{"formula": "B3C5Cs", "sg": "Amm2", "xc": "GGA-PBEsol", "lattice parameter along the a axis [Å]": 6.048, "b-axis lattice constant [Å]": 4.909, "lattice constant c [Å]": 9.537, "ρ_calc [g/cm3]": 2.643, "mean nearest-neighbour distance [Å]": 1.658}
{"formula": "GeI2", "case": "sheet", "xc": "GGA-PBE", "lattice parameter along the a axis [Å]": 4.300, "mean nearest-neighbour distance [Å]": 3.034, "separation of the outermost nuclei along the surface normal [Å]": 3.489}
{"formula": "NbWS4", "sg": "Cm", "case": "-1% biaxial strain in the (100) plane", "xc": "r2SCAN+D3(BJ)", "lattice parameter along the a axis [Å]": 12.24, "b-axis lattice constant [Å]": 3.221, "lattice constant c [Å]": 5.598, "ρ_calc [g/cm3]": 6.165, "mean nearest-neighbour distance [Å]": 2.410, "shortest S nearest-neighbour distance [Å]": 2.400}
{"formula": "mercury indium sulfide (HgIn2S4)", "sg": "I-4", "case": "at 2 GPa", "expt.": "HgIn2S4 (spinel, Fd-3m) at ambient pressure: density 5.815 g/cm³ (X-ray density)", "xc": "GGA-PBEsol", "lattice parameter along the a axis [Å]": 5.528, "lattice constant c [Å]": 10.90, "ρ_calc [g/cm3]": 5.566, "mean nearest-neighbour distance [Å]": 2.468, "⟨d⟩ from the In site to its 4 NNs [Å]": 2.461}
{"formula": "RuIr2NbO8", "sg": "Cmm2", "case": "+0.5% biaxial strain in the (001) plane", "xc": "GGA-PBEsol", "lattice parameter along the a axis [Å]": 6.475, "b-axis lattice constant [Å]": 6.595, "lattice constant c [Å]": 6.135, "ρ_calc [g/cm3]": 8.955, "mean nearest-neighbour distance [Å]": 1.972, "shortest Ir nearest-neighbour distance [Å]": 1.972}
{"formula": "Ge2SbScTe5", "sg": "P3m1", "xc": "rev-vdW-DF2", "lattice parameter along the a axis [Å]": 4.215, "lattice constant c [Å]": 17.06, "ρ_calc [g/cm3]": 6.009, "mean nearest-neighbour distance [Å]": 2.932, "shortest Sb nearest-neighbour distance [Å]": 2.974, "distance from antimony to the furthest atom in its first coordination sphere [Å]": 3.259}
{"formula": "B2BaMn2O7", "sg": "P1", "xc": "PBE+U", "lattice parameter along the a axis [Å]": 5.045, "b-axis lattice constant [Å]": 5.107, "lattice constant c [Å]": 8.894}
{"formula": "tantalum niobium nitride (TaNb3N4)", "sg": "C2/m", "xc": "GGA-PBEsol", "lattice parameter along the a axis [Å]": 10.27, "b-axis lattice constant [Å]": 3.085, "lattice constant c [Å]": 5.395, "ρ_calc [g/cm3]": 10.16, "mean nearest-neighbour distance [Å]": 2.149, "angle β between the conventional lattice vectors a and c [deg]": 99.69}
{"formula": "GaGe2InTe5", "sg": "P3m1", "xc": "rev-vdW-DF2", "lattice parameter along the a axis [Å]": 4.196, "lattice constant c [Å]": 16.71, "ρ_calc [g/cm3]": 6.309, "mean nearest-neighbour distance [Å]": 2.888, "shortest Ga nearest-neighbour distance [Å]": 2.763, "distance from gallium to the furthest atom in its first coordination sphere [Å]": 2.763}
{"formula": "gallium aluminum phosphide (Ga3AlP4)", "sg": "R3m", "case": "-1.2% biaxial strain in the (0001) plane", "xc": "GGA-PBE", "lattice parameter along the a axis [Å]": 3.846, "lattice constant c [Å]": 76.66, "ρ_calc [g/cm3]": 3.652, "mean nearest-neighbour distance [Å]": 2.365, "shortest Ga nearest-neighbour distance [Å]": 2.364, "distance from gallium to the furthest atom in its first coordination sphere [Å]": 2.386}
{"formula": "intermetallic TiCuAl2", "sg": "R3m", "xc": "GGA-PBEsol", "lattice parameter along the a axis [Å]": 2.781, "lattice constant c [Å]": 26.61, "ρ_calc [g/cm3]": 4.621, "mean nearest-neighbour distance [Å]": 2.661}
{"formula": "tantalum aluminum carbide (Ta2Al3C4)", "sg": "P63/mmc", "case": "-1% biaxial strain in the (11-20) plane", "xc": "r²SCAN", "lattice parameter along the a axis [Å]": 3.263, "lattice constant c [Å]": 21.28, "ρ_calc [g/cm3]": 8.239, "mean nearest-neighbour distance [Å]": 2.039, "shortest Ta nearest-neighbour distance [Å]": 2.194, "distance from tantalum to the furthest atom in its first coordination sphere [Å]": 2.446}
{"formula": "intermetallic BeZn2", "sg": "Amm2", "case": "+0.5% biaxial strain in the (100) plane", "xc": "GGA-PBE", "lattice parameter along the a axis [Å]": 4.031, "b-axis lattice constant [Å]": 2.680, "lattice constant c [Å]": 14.15, "ρ_calc [g/cm3]": 6.075, "mean nearest-neighbour distance [Å]": 2.525, "shortest Zn nearest-neighbour distance [Å]": 2.493}
{"formula": "tungsten molybdenum telluride (W3MoTe8)", "sg": "Pmm2", "xc": "rev-vdW-DF2", "lattice parameter along the a axis [Å]": 3.536, "b-axis lattice constant [Å]": 14.10, "lattice constant c [Å]": 6.125, "ρ_calc [g/cm3]": 9.073, "mean nearest-neighbour distance [Å]": 2.735}
{"formula": "tantalum molybdenum zinc germanide (Ta3Mo3ZnGe)", "sg": "R3", "case": "+0.8% uniaxial strain along [0001]", "xc": "GGA-PBE", "lattice parameter along the a axis [Å]": 7.144, "lattice constant c [Å]": 8.828, "ρ_calc [g/cm3]": 12.37, "mean nearest-neighbour distance [Å]": 2.588, "shortest Mo nearest-neighbour distance [Å]": 2.513, "distance from molybdenum to the furthest atom in its first coordination sphere [Å]": 3.116}
{"formula": "Fe3Co4Ni2Si3", "sg": "P-3m1", "xc": "GGA-PBE", "lattice parameter along the a axis [Å]": 3.973, "lattice constant c [Å]": 9.789, "ρ_calc [g/cm3]": 7.506, "mean nearest-neighbour distance [Å]": 2.418, "shortest Si nearest-neighbour distance [Å]": 2.412, "distance from silicon to the furthest atom in its first coordination sphere [Å]": 2.833}
{"formula": "AuBr2ClCs", "sg": "Cm", "case": "-2% biaxial strain in the (100) plane", "xc": "GGA-PBEsol", "lattice parameter along the a axis [Å]": 10.76, "b-axis lattice constant [Å]": 10.52, "lattice constant c [Å]": 7.545, "ρ_calc [g/cm3]": 5.586, "mean nearest-neighbour distance [Å]": 2.674, "shortest Cs nearest-neighbour distance [Å]": 3.685}
{"formula": "SSe6TeZr4", "sg": "P3m1", "case": "-1% biaxial strain in the (0001) plane", "xc": "PBE+D3(BJ)", "lattice parameter along the a axis [Å]": 3.695, "lattice constant c [Å]": 24.46, "ρ_calc [g/cm3]": 5.734, "mean nearest-neighbour distance [Å]": 2.673, "shortest S nearest-neighbour distance [Å]": 2.553, "distance from sulfur to the furthest atom in its first coordination sphere [Å]": 2.553}
{"formula": "La2LuAlO6", "sg": "R3", "xc": "r²SCAN", "lattice parameter along the a axis [Å]": 5.635, "lattice constant c [Å]": 15.14, "ρ_calc [g/cm3]": 6.888, "mean nearest-neighbour distance [Å]": 2.064}
{"formula": "PbRu3O8", "sg": "C2/m", "case": "-3% uniaxial strain along [001]", "xc": "GGA-PBEsol", "lattice parameter along the a axis [Å]": 9.230, "b-axis lattice constant [Å]": 6.473, "lattice constant c [Å]": 4.522, "ρ_calc [g/cm3]": 7.848, "mean nearest-neighbour distance [Å]": 1.953, "shortest O nearest-neighbour distance [Å]": 1.903}
{"formula": "TaNbWC3", "sg": "P3m1", "case": "-1.5% biaxial strain in the (0001) plane", "xc": "r²SCAN", "lattice parameter along the a axis [Å]": 3.090, "lattice constant c [Å]": 7.790, "ρ_calc [g/cm3]": 12.73, "mean nearest-neighbour distance [Å]": 2.192, "shortest Ta nearest-neighbour distance [Å]": 2.198, "distance from tantalum to the furthest atom in its first coordination sphere [Å]": 2.222}
{"formula": "C2HfN3Ti4", "sg": "Imm2", "case": "-2% biaxial strain in the (001) plane", "xc": "GGA-PBE", "lattice parameter along the a axis [Å]": 3.026, "b-axis lattice constant [Å]": 4.253, "lattice constant c [Å]": 15.59, "ρ_calc [g/cm3]": 7.220, "mean nearest-neighbour distance [Å]": 2.117, "shortest Ti nearest-neighbour distance [Å]": 2.096}
{"formula": "AlAs2Ga3P2", "sg": "Pmm2", "case": "+1% uniaxial strain along [001]", "xc": "GGA-PBE", "lattice parameter along the a axis [Å]": 3.966, "b-axis lattice constant [Å]": 3.967, "lattice constant c [Å]": 11.34, "ρ_calc [g/cm3]": 4.168, "mean nearest-neighbour distance [Å]": 2.422, "shortest Al nearest-neighbour distance [Å]": 2.403}
{"formula": "lithium calcium silicide (Li2CaSi)", "sg": "Fm-3m", "xc": "GGA-PBE", "lattice parameter along the a axis [Å]": 6.578, "ρ_calc [g/cm3]": 1.915, "mean nearest-neighbour distance [Å]": 2.848}